Simulation summary

With optB88-vdW on rev-vdW-DF2 geometries, we obtain for an ordered monolayer of the carboxylic acid C12H24O2 (R-COOH → RCOO* + ½ H2, R = undecyl) on clean aluminum (111) surface (molecular coverage 3.63 nm⁻², 1 per periodic cell) (remark: not checked against measurements; noisy by about 0.05 eV) a work function of the surface without the monolayer of 4.23 eV.
Calculations on an ordered monolayer of the thiol C10H5F17S (R-SH → RS* + ½ H2, R = 1H,1H,2H,2H-perfluorodecyl) on clean titanium (0001) surface (molecular coverage 2.25 nm⁻², 1 per periodic cell) with r2SCAN+rVV10 on rev-vdW-DF2 geometries (remark: not checked against measurements; r2SCAN+rVV10's magnetism here may be an artefact) yield a work function of the surface without the monolayer of 4.63 eV.
With optB88-vdW on rev-vdW-DF2 geometries, we obtain for an ordered monolayer of the sulfonic acid C4H10O3S (R-SO3H → RSO3* + ½ H2, R = butyl) on bare NiAl(110) (4.33 molecules per nm², 1 per cell) (remark: not checked against measurements; noisy by about 0.05 eV) a work function of the surface without the monolayer of 4.91 eV.
With r2SCAN+rVV10 on rev-vdW-DF2 geometries, we obtain for an ordered monolayer of the thiol C4H10S (R-SH → RS* + ½ H2, R = butyl) on unpassivated θ-TaN(0001), Ta-terminated (molecular coverage 5.38 nm⁻², 2 per periodic cell) (remark: not checked against measurements) a work function of the surface without the monolayer of 5.24 eV.
With r2SCAN+rVV10 on rev-vdW-DF2 geometries, we obtain for an ordered monolayer of the thiol C11H24S (R-SH → RS* + ½ H2, R = undecyl) on clean iridium (111) surface (molecular coverage 5.24 nm⁻², 1 per periodic cell) (remark: not checked against measurements) a work function of the surface without the monolayer of 5.64 eV.
With rev-vdW-DF2, we obtain for an ordered monolayer of the phosphonic acid C6H7O3P (R-PO(OH)2 → RPO3H* + ½ H2, R = phenyl) on bare CoSi2(111), ending in a Si-Co-Si trilayer (molecular coverage 4.1 nm⁻², 2 per periodic cell) (remark: not checked against measurements) a work function of the surface without the monolayer of 5.32 eV.
With optB88-vdW on rev-vdW-DF2 geometries, we obtain for an ordered monolayer of the phosphonic acid C11H25O4P (R-PO(OH)2 → RPO3H* + ½ H2, R = 11-hydroxyundecyl) on clean rhodium (111) surface (molecular coverage 4.02 nm⁻², 1 per periodic cell) (remark: not checked against measurements; noisy by about 0.05 eV) a work function of the surface without the monolayer of 5.47 eV.
With optB88-vdW on rev-vdW-DF2 geometries, we obtain for an ordered monolayer of the phosphonic acid C18H39O3P (R-PO(OH)2 → RPO3H* + ½ H2, R = octadecyl) on bare TiN(100) surface (molecular coverage 4.48 nm⁻², 2 per periodic cell) (remark: not checked against measurements; noisy by about 0.05 eV) a work function of the surface without the monolayer of 3.18 eV.
Calculations on an ordered monolayer of the alkyne C12H5F17 (R-C≡CH → RCC* + ½ H2, R = 1H,1H,2H,2H-perfluorodecyl) on clean gold (111) surface (molecular coverage 2.29 nm⁻², 1 per periodic cell) with optB88-vdW on rev-vdW-DF2 geometries (remark: not checked against measurements; noisy by about 0.05 eV; without the herringbone reconstruction) yield a work function of the surface without the monolayer of 5.50 eV.
Calculations on an ordered monolayer of the carboxylic acid C7H6O2 (R-COOH → RCOO* + ½ H2, R = phenyl) on clean niobium (110) surface (molecular coverage 4.34 nm⁻², 2 per periodic cell) with BEEF-vdW on rev-vdW-DF2 geometries (remark: not checked against measurements) yield a work function of the surface without the monolayer of 4.67 eV.
With rev-vdW-DF2, we obtain for an ordered monolayer of the amine C8H19N (R-NH2 → RNH2*, R = octyl) on bare Ag(111) (5.56 molecules per nm², 2 per cell) (remark: not checked against measurements) a work function of the surface without the monolayer of 4.77 eV.
Calculations on an ordered monolayer of the carboxylic acid C7HF5O2 (R-COOH → RCOO* + ½ H2, R = pentafluorophenyl) on bare Cu(100) (3.94 molecules per nm², 2 per cell) with optB88-vdW on rev-vdW-DF2 geometries (remark: not checked against measurements; noisy by about 0.05 eV) yield a work function of the surface without the monolayer of 4.83 eV.